First-principles data

When Ba on Al's site in InAl3As4 (P-43m) (an ordered alloy) is calculated with DFT-HSE06, the distance from the Ba atom to its nearest neighbour, As (charge +1) is 2.98 Å, the displacement of the Ba atom from the lattice site (charge +1) is 0.93 Å, the distance from the Ba atom to its nearest neighbour, As (charge 0) is 2.97 Å, the displacement of the Ba atom from the lattice site (charge 0) is 0.85 Å, the distance from the Ba atom to its nearest neighbour, As (charge -1) is 3.00 Å and the displacement of the Ba atom from the lattice site (charge -1) is 0.63 Å.